{"formula": "ZrNi2Si2", "sg": "I4/mmm, #139", "case": "Zr-site Cr, on 1 of 5 sublattice sites", "xc": "GGA-PBEsol", "substitution energy [eV]": 3.49}
{"formula": "Nb3TiC2Sn2", "sg": "P3m1, #156", "case": "Sn-site As (next to 6 Nb and 6 Sn), on 1 of 8 sublattice sites", "xc": "MACE-MPA-0 (machine-learned potential)", "substitution energy [eV]": -0.27}
{"formula": "BaZnAl3", "sg": "I4mm, #107", "case": "Al-site Cd (5-fold site), on 1 of 15 sublattice sites", "xc": "PET-OMat-S (machine-learned potential)", "substitution energy [eV]": 0.16}
{"formula": "Ga7NAs6", "sg": "I-4m2, #119", "case": "Ga-site Al (site 2 of 4), on 1 of 14 sublattice sites", "xc": "HSE", "remark": "doubtful: it includes the strain energy of another functional's geometry", "substitution energy [eV]": -0.31}
{"formula": "Zr2CrIr2CuAl2", "sg": "P-4m2, #115", "case": "Ir-site Mn (site 2 of 2), on 1 of 8 sublattice sites", "xc": "MACE-MPA-0 (machine-learned potential)", "substitution energy [eV]": 1.44}
{"formula": "RbAuZnS2", "sg": "C2/m", "case": "Se substituting for S, 1 in 12", "xc": "HSE", "remark": "doubtful: it includes the strain energy of another functional's geometry", "substitution energy [eV]": 0.10}
{"formula": "Au5Sn", "sg": "R32, #155", "case": "Au-site Lu (next to 10 Au and 2 Sn), on 1 of 20 sublattice sites", "xc": "r2SCAN+D3(BJ)-ATM", "remark": "doubtful: it includes the strain energy of another functional's geometry", "substitution energy [eV]": -2.31}
{"formula": "TiWCoPt", "sg": "Pmmm, #47", "case": "Ti-site Sc, on 1 of 8 sublattice sites", "xc": "r²SCAN", "substitution energy [eV]": 0.70}
{"formula": "Hf2TiS2Se4", "sg": "P-3m1", "case": "Nb substituting for Hf, 1 in 8", "xc": "MS-B86bl", "remark": "doubtful: it includes the strain energy of another functional's geometry", "substitution energy [eV]": 1.81}
{"formula": "ditungsten boride (W2B)", "sg": "I4/mcm, #140", "case": "W-site Re, on 1 of 16 sublattice sites", "xc": "r²SCAN", "substitution energy [eV]": 0.08}
{"formula": "Sc3BPb", "sg": "R-3m", "case": "As substituting for Pb, 1 in 7", "xc": "r²SCAN", "substitution energy [eV]": -0.36}
{"formula": "cubic double perovskite strontium aluminum niobate", "case": "Al-site Ni, on 1 of 4 sublattice sites", "xc": "HSE", "remark": "doubtful: it includes the strain energy of another functional's geometry", "substitution energy [eV]": 6.05}